## clean Cu(111), reaction [CHO2]* + Ru(tmm)(CO)3 → [CHO2]Ru(tmm)(CO)2* + CO (Ru(tmm)(CO)3 = tricarbonyl(trimethylenemethane)ruthenium) at a full inhibitor layer of HCOOH (bound by HCOOH → CHO2* + ½ H2; 6.7 per nm²), cell footprint 1.48 nm²
r2SCAN+rVV10 results
remark: not checked against measurements
ΔE, separated reactants → adsorbed products: 0.68 eV
ΔE_r for non-interacting reactants going to non-interacting products: 0.89 eV

## hydroxylated monoclinic ZrO2(-111), with 4.5 bridging OH per nm², reaction O-H* + Zr(NMe2)4 → O-Zr(NMe2)3* + HNMe2 (Zr(NMe2)4 = tetrakis(dimethylamido)zirconium) at a full inhibitor layer of butanethiol (bound by BuSH + OH* → C4H9S* + H2O; 3.0 per nm²), 1.33 nm² cell
optB88-vdW//r2SCAN+rVV10 results
remark: not checked against measurements; other bonds change too
ΔE, separated reactants → adsorbed products: -1.12 eV
ΔE_r for non-interacting reactants going to non-interacting products: -1.50 eV

## clean W(110), reaction Hf(NMe2)4 → C8H23HfN4* + H* (by C-H scission; Hf(NMe2)4 = tetrakis(dimethylamido)hafnium) at a full inhibitor layer of (tert-butyl)(dimethylamino)dimethylsilane (bound by SiMe2(tBu)(NMe2) → SiC8H20N* + ½ H2; 2.0 per nm²), cell footprint 1.48 nm²
r2SCAN+rVV10 results
remark: not checked against measurements; a product has no bond to the surface, and might desorb; the inhibitors move aside, over an unknown barrier
ΔE, separated reactants → adsorbed products: 1.09 eV

## clean Ru(10-10), reaction C5H14NSi* → CH2* + C4H12NSi* at a full inhibitor layer of (dimethylamino)trimethylsilane (bound by SiMe3(NMe2) → SiC5H14N* + ½ H2; 2.2 per nm²), cell footprint 0.92 nm²
optB88-vdW//r2SCAN+rVV10 results
remark: r2SCAN+rVV10 missed its lab check on layers' densities and losses; its electronic state is in doubt; r2SCAN+rVV10's magnetism here may be an artefact; the products may lie far above their lowest places
reaction energy excluding product desorption: -0.24 eV

## fluorine-functionalized amorphous HfO2 at a coverage of 6.7 F/nm², reaction [C6H6N]H* + Ru(EtCp)2 → [C6H6N]Ru(EtCp)* + EtCpH (Ru(EtCp)2 = bis(ethylcyclopentadienyl)ruthenium) at a full inhibitor layer of aniline (bound by aniline → aniline*; 3.3 per nm²), less one molecule per cell,, cell footprint 1.19 nm²
ωB97M-V//r2SCAN+rVV10 results
remark: not checked against measurements; one patch of a glass that a learned potential made; other bonds change too; the slab has a lower form
ΔE, separated reactants → adsorbed products: 1.27 eV
ΔE_r for non-interacting reactants going to non-interacting products: 2.16 eV

## amorphous MoO3 with 4.1 OH per nm² (a model of molybdenum's native oxide), carrying the product of O-H* + MoO2(acac)2 → O-MoO2(acac)* + Hacac, reaction MoO2(acac)* + H2 → (MoO2(acac)·H2)* (with its H-H bond parted), 1.46 nm² cell
optB88-vdW//r2SCAN+rVV10 results
remark: not checked against measurements; one patch of a glass that a learned potential made; the precursor's own reaction is doubtful
ΔE, separated reactants → adsorbed products: 0.04 eV

## hydroxylated α-cristobalite SiO2(101) (4.9 single silanols/nm²), reaction Ru(PhEt)(Et-chd) → Ru(PhEt)* + Et-chd (with further changes of bonds; Ru(PhEt)(Et-chd) = (1-ethyl-1,4-cyclohexadiene)(ethylbenzene)ruthenium), cell footprint 1.63 nm²
ωB97M-V//r2SCAN+rVV10 results
remark: not checked against measurements
reaction energy between isolated reactants and isolated products, surface annealed: 0.27 eV

## Si(100)-(2×1) surface with one NH2 and one H per dimer and all NH2 groups aligned on one side of the row, reaction Si-H* + MoOCl4 → Si-MoOCl3* + HCl, cell footprint 1.18 nm²
r2SCAN+rVV10 results
remark: not checked against measurements
ΔE, separated reactants → adsorbed products: -0.76 eV
ΔE_r for non-interacting reactants going to non-interacting products: -0.62 eV
gaseous product desorption energy: 0.14 eV

## clean TiN(100), reaction Ru(cymene)(chd) → Ru(chd)* + cymene* (Ru(cymene)(chd) = (1,3-cyclohexadiene)(p-cymene)ruthenium) at a full inhibitor layer of bis(dimethylamino)dimethylsilane (bound by SiMe2(NMe2)2 → SiC4H12N* + C2H6N*; 1.1 per nm²), less one molecule per cell,, cell footprint 1.78 nm²
rev-vdW-DF2//r2SCAN+rVV10 results
remark: not checked against measurements
ΔE, separated reactants → adsorbed products: -1.44 eV

## amorphous WO3 with 4.1 OH per nm² (a model of tungsten's native oxide), reaction Ru(tmm)(CO)3 → Ru(tmm)(CO)2* + CO (Ru(tmm)(CO)3 = tricarbonyl(trimethylenemethane)ruthenium) at a full inhibitor layer of 3-hexyne (bound by hexyne + H* → C6H11*; 2.7 per nm²), less one molecule per cell,, 1.46 nm² cell
rev-vdW-DF2//r2SCAN+rVV10 results
remark: not checked against measurements; one patch of a glass that a learned potential made
ΔE, separated reactants → adsorbed products: 1.01 eV
ΔE_r for non-interacting reactants going to non-interacting products: 1.02 eV

## native cobalt oxide, modelled as wurtzite CoO(0001) with 5.7 bridging OH/nm², reaction Ru(tmm)(CO)3 → Ru(tmm)(CO)2* + CO (Ru(tmm)(CO)3 = tricarbonyl(trimethylenemethane)ruthenium) at a full inhibitor layer of butylphosphonic acid (bound by BuPO3H2 → PC4H10O3* + H*; 2.8 per nm²), less one molecule per cell,, cell footprint 1.40 nm²
r2SCAN+rVV10 results
remark: not checked against measurements; a product has no bond to the surface, and might desorb
ΔE, separated reactants → adsorbed products: 0.07 eV

## hydroxylated wurtzite ZnO(0001) (5.6 bridging OH/nm²), reaction Hf(NMe2)4 → Hf(NMe2)3* + NMe2* (Hf(NMe2)4 = tetrakis(dimethylamido)hafnium) at a full inhibitor layer of (dimethylamino)trimethylsilane (bound by SiMe3(NMe2) + H* → SiC3H9* + C2H7N; 2.8 per nm²), less one molecule per cell,, cell footprint 1.44 nm²
HSE06-D3(BJ)//r2SCAN+rVV10 results
remark: not checked against measurements; a surface atom is drawn up, over an unknown barrier; other bonds change too; the polar slab has an unscreened field
ΔE, separated reactants → adsorbed products: -2.00 eV

## Si0.5Ge0.5(100)-(2×1), with one H on each dimer atom, reaction Ge-H* + SiCl4 → Ge-Cl* + SiHCl3, 1.22 nm² cell
optB88-vdW//r2SCAN+rVV10 results
remark: not checked against measurements; one random arrangement of the alloy
ΔE, separated reactants → adsorbed products: -0.45 eV
ΔE_r for non-interacting reactants going to non-interacting products: -0.05 eV
gaseous product desorption energy: 0.41 eV

## clean Co(0001), reaction [C3H9O3Si]* + HfCl4 → Cl* + [C3H9O3Si]HfCl3* at a full inhibitor layer of trimethoxy(propyl)silane (bound by Si(nPr)(OMe)3 → SiC6H15O3* + ½ H2; 1.4 per nm²), less one molecule per cell,, cell footprint 1.47 nm²
r2SCAN+rVV10 results
remark: not checked against measurements
ΔE, separated reactants → adsorbed products: -2.85 eV

## a-Si3N4 surface bearing 4.3 NH2 groups and 4.3 NH groups per nm², reaction Ru(acac)2(CO)2 → Ru(acac)2(CO)* + CO (Ru(acac)2(CO)2 = bis(acetylacetonato)dicarbonylruthenium), cell footprint 2.33 nm²
r2SCAN+rVV10 results
remark: not checked against measurements; its edge-sharing tetrahedra may be unusually reactive; one patch of a glass that a learned potential made; the slab has a lower form
ΔE, separated reactants → adsorbed products: -0.17 eV
ΔE_r for non-interacting reactants going to non-interacting products: 0.08 eV
gaseous product desorption energy: 0.26 eV

## clean Mo(110), reaction MoO2Cl2 → MoO2Cl* + Cl* at a full inhibitor layer of tris(dimethylamino)(methyl)silane (bound by SiMe(NMe2)3 → SiC5H15N2* + C2H6N*; 1.3 per nm²), less one molecule per cell,, cell footprint 1.54 nm²
rev-vdW-DF2//r2SCAN+rVV10 results
remark: not checked against measurements
ΔE, separated reactants → adsorbed products: -4.90 eV

## clean Ir(111), reaction SiC5H14N* → SiC4H12N* + CH* + H* at a full inhibitor layer of (dimethylamino)trimethylsilane (bound by SiMe3(NMe2) → SiC5H14N* + ½ H2; 1.9 per nm²), cell footprint 1.59 nm²
r2SCAN+rVV10 results
remark: this method missed its lab check on layers' densities and losses; other bonds change too; the products may lie far above their lowest places
reaction energy excluding product desorption: -1.08 eV

## clean (001) surface of C54-type TiSi2, reaction Ru(EtCp)(dmpd) → C14H19Ru* + H* (by C-H scission; Ru(EtCp)(dmpd) = (2,4-dimethylpentadienyl)(ethylcyclopentadienyl)ruthenium), cell footprint 1.57 nm²
RPBE//r2SCAN+rVV10 results
remark: not checked against measurements; other bonds change too; the slab has a lower form
reaction energy to the adsorbed products relative to the separated reactants (annealed surface): -0.87 eV

## fluorine-functionalized amorphous Al2O3 at a coverage of 7.2 F/nm², reaction F* + Hf(MeCp)2Me(OMe) → Me* + Hf(MeCp)2F(OMe) (Hf(MeCp)2Me(OMe) = methoxo(methyl)bis(methylcyclopentadienyl)hafnium), cell footprint 2.22 nm²
HSE06-D3(BJ)//r2SCAN+rVV10 results
remark: not checked against measurements; one patch of a glass that a learned potential made; other bonds change too; the slab has a lower form
ΔE_r for non-interacting reactants going to non-interacting products: -0.09 eV
gaseous product desorption energy: 1.27 eV

## hydroxylated hexagonal La2O3(0001), with 10.0 OH per nm², reaction O-H* + Ru(EtCp)2 → O-Ru(EtCp)* + EtCpH (Ru(EtCp)2 = bis(ethylcyclopentadienyl)ruthenium) at a full inhibitor layer of aniline (bound by aniline + OH* → C6H6N* + H2O; 3.3 per nm²), less one molecule per cell,, 1.20 nm² cell
r2SCAN+rVV10 results
remark: not checked against measurements; other bonds change too; the slab has a lower form; the surface has many forms, and lower ones may exist
ΔE, separated reactants → adsorbed products: 1.46 eV
ΔE_r for non-interacting reactants going to non-interacting products: 1.86 eV

## a-Ta2O5 with a surface OH coverage of 4.7 per nm², reaction C2H5O* + H2 → EtOH + H* at a full inhibitor layer of ethanol (bound by EtOH + OH* → C2H5O* + H2O; 4.7 per nm²), cell footprint 1.27 nm²
optB88-vdW//r2SCAN+rVV10 results
remark: r2SCAN+rVV10 missed its lab check on layers' densities and losses; one patch of a glass that a learned potential made; the slab has a lower form
ΔE, separated reactants → adsorbed products: 1.19 eV
ΔE_r for non-interacting reactants going to non-interacting products: 1.99 eV
gaseous product desorption energy: 0.81 eV

## disordered RuO2 on Ru(0001) with an OH density of 3.8 nm⁻² (ruthenium native-oxide model), reaction O-H* + MoO2Br2 → O-MoO2Br* + HBr, cell footprint 1.57 nm²
rev-vdW-DF2//r2SCAN+rVV10 results
remark: not checked against measurements; its electronic state is in doubt; one patch of a glass that a learned potential made; the product isn't quite the equation's
ΔE, separated reactants → adsorbed products: -0.86 eV
ΔE_r for non-interacting reactants going to non-interacting products: -0.29 eV